Crystal; Symmetry; Functional; Result; measured
Pb3ZnS3Te; R3m, No. 160; HSE06; "calculated density 6.474 g/cm^3; average nearest-neighbour interatomic distance 2.532 Å; lattice parameter a 9.700 Å; c-axis length 8.600 Å; ⟨d⟩ from the Pb site to its 4 NNs 2.951 Å"; -
Sn2PtS6; P-31m; r2SCAN+rVV10; "calculated density 5.208 g/cm^3; average nearest-neighbour interatomic distance 2.430 Å; lattice parameter a 6.258 Å; c-axis length 5.874 Å; average distance d_avg from S to the 3 nearest atoms 2.509 Å"; -
RbCdYF6; P312, No. 149; r2SCAN; "calculated density 3.704 g/cm^3; average nearest-neighbour interatomic distance 2.262 Å; lattice parameter a 6.012 Å; ⟨d⟩ from the Y site to its 6 NNs 2.182 Å"; -
CuGeBiTe; R3m; r2SCAN; "calculated density 6.864 g/cm^3; average nearest-neighbour interatomic distance 2.612 Å; lattice parameter a 4.337 Å; c-axis length 21.07 Å; ⟨d⟩ from the Bi site to its 4 NNs 2.765 Å"; -
Mg2Cd3Se5; R-3m; r2SCAN; "calculated density 5.882 g/cm^3; average nearest-neighbour interatomic distance 2.788 Å; lattice parameter a 3.965 Å; c-axis length 48.57 Å; ⟨d⟩ from the Se site to its 6 NNs 2.804 Å"; -
Ir8PdPt; P4/m; r2SCAN; "calculated density 21.28 g/cm^3; average nearest-neighbour interatomic distance 2.690 Å; lattice parameter a 6.100 Å; c-axis length 3.858 Å; average distance d_avg from Pt to the 12 nearest atoms 2.734 Å; average distance d_avg from Pd to the 12 nearest atoms 2.738 Å"; -
Li4H2O2BrCl; Pm; r2SCAN; "calculated density 2.434 g/cm^3; average nearest-neighbour interatomic distance 1.688 Å; lattice parameter a 5.822 Å; lattice parameter b 3.299 Å; c-axis length 6.558 Å; β angle of the conventional unit cell 106.4 degrees"; -
Sr2ZnAsSb; P21/m; HSE06; "calculated density 4.606 g/cm^3; average nearest-neighbour interatomic distance 2.696 Å; lattice parameter a 7.766 Å; lattice parameter b 4.473 Å; c-axis length 9.493 Å; β angle of the conventional unit cell 107.0 degrees"; -
Sr2TiO4; Pbam, No. 55; r2SCAN; "calculated density 4.940 g/cm^3; average nearest-neighbour interatomic distance 2.115 Å; lattice parameter a 6.019 Å; lattice parameter b 9.858 Å; c-axis length 3.253 Å; ⟨d⟩ from the Ti site to its 6 NNs 2.033 Å"; Sr2TiO4 (I4/mmm): density 4.7 g/cm³
In3AlP4; I-42m, No. 121; PBEsol; "calculated density 4.282 g/cm^3; average nearest-neighbour interatomic distance 2.438 Å; lattice parameter a 5.773 Å; c-axis length 11.53 Å; ⟨d⟩ from the P site to its 4 NNs 2.500 Å"; -
CsRbLi2HfSe4; P2; r2SCAN; "calculated density 4.295 g/cm^3; average nearest-neighbour interatomic distance 2.799 Å; lattice parameter a 6.333 Å; lattice parameter b 6.305 Å; c-axis length 7.635 Å; β angle of the conventional unit cell 112.8 degrees"; -
Zr2C; P-3m1, No. 164; r2SCAN; "calculated density 6.166 g/cm^3; average nearest-neighbour interatomic distance 2.303 Å; lattice parameter a 3.330 Å; c-axis length 5.452 Å; ⟨d⟩ from the Zr site to its 3 NNs 2.303 Å"; -
SrIn2Ag3; P6/mmm; r2SCAN; "calculated density 7.555 g/cm^3; average nearest-neighbour interatomic distance 2.960 Å; lattice parameter a 5.959 Å; c-axis length 4.581 Å; ⟨d⟩ from the In site to its 6 NNs 2.864 Å"; -
Mo3WIr2Ni2; Fmm2, No. 42; r2SCAN; "calculated density 14.49 g/cm^3; average nearest-neighbour interatomic distance 2.623 Å; lattice parameter a 5.421 Å; lattice parameter b 7.750 Å; c-axis length 10.62 Å; average distance d_avg from Mo to the 12 nearest atoms 2.702 Å"; -
La2Ni2SiAs; P-6m2; r2SCAN; "calculated density 6.686 g/cm^3; average nearest-neighbour interatomic distance 2.636 Å; lattice parameter a 4.104 Å; c-axis length 8.481 Å; ⟨d⟩ from the Si site to its 3 NNs 2.370 Å"; -
MgCd2HgTe4; P-42m, No. 111; HSE06; "calculated density 5.705 g/cm^3; average nearest-neighbour interatomic distance 2.816 Å; lattice parameter a 6.533 Å; c-axis length 6.548 Å; average distance d_avg from Cd to the 4 nearest atoms 2.840 Å; average distance d_avg from Hg to the 4 nearest atoms 2.845 Å"; -
Fr2KScBr2Cl4; I4/mmm, No. 139; r2SCAN; "calculated density 3.954 g/cm^3; average nearest-neighbour interatomic distance 2.855 Å; lattice parameter a 7.772 Å; c-axis length 11.56 Å; ⟨d⟩ from the K site to its 6 NNs 3.046 Å"; -
Zn3As2O8; P-1; r2SCAN; "calculated density 4.991 g/cm^3; average nearest-neighbour interatomic distance 1.751 Å; lattice parameter a 5.149 Å; lattice parameter b 5.255 Å; c-axis length 6.674 Å; ⟨d⟩ from the Zn site to its 4 NNs 2.017 Å"; Zn3As2O8 (phase not stated): density 4.913 g/cm³ (288 K)
HfTi3N2; Amm2, No. 38; r2SCAN; "calculated density 7.423 g/cm^3; average nearest-neighbour interatomic distance 2.102 Å; lattice parameter a 3.085 Å; lattice parameter b 6.995 Å; c-axis length 7.259 Å; ⟨d⟩ from the Ti site to its 3 NNs 2.087 Å"; -
Zr3TiAg2Cu2; I4mm, No. 107; r2SCAN; "calculated density 7.704 g/cm^3; average nearest-neighbour interatomic distance 2.777 Å; lattice parameter a 4.706 Å; c-axis length 12.94 Å; average distance d_avg from Ti to the 14 nearest atoms 3.054 Å; average distance d_avg from Zr to the 14 nearest atoms 3.099 Å"; -
Zn4SSe3; Pmmm, No. 47; r2SCAN; "calculated density 6.069 g/cm^3; average nearest-neighbour interatomic distance 2.594 Å; lattice parameter a 3.704 Å; lattice parameter b 5.264 Å; c-axis length 7.445 Å; ⟨d⟩ from the Zn site to its 6 NNs 2.628 Å"; -
Y2Ga2AlBAs6; C2, No. 5; HSE06; "calculated density 4.550 g/cm^3; average nearest-neighbour interatomic distance 2.397 Å; lattice parameter a 5.826 Å; lattice parameter b 17.90 Å; c-axis length 5.631 Å; β angle of the conventional unit cell 90.66 degrees"; -
AlTaO4; Cmmm, No. 65; r2SCAN; "calculated density 7.294 g/cm^3; average nearest-neighbour interatomic distance 1.940 Å; lattice parameter a 6.380 Å; lattice parameter b 6.496 Å; c-axis length 2.987 Å; ⟨d⟩ from the Al site to its 6 NNs 1.934 Å"; AlTaO4 (alumotantite, Pbcn): density 7.47 g/cm³
Mo4Sn3PbO16; R3, No. 146; HSE06; "calculated density 4.641 g/cm^3; average nearest-neighbour interatomic distance 1.824 Å; lattice parameter a 10.64 Å; c-axis length 13.18 Å; average distance d_avg from Sn to the 3 nearest atoms 2.158 Å; average distance d_avg from Pb to the 3 nearest atoms 2.343 Å"; -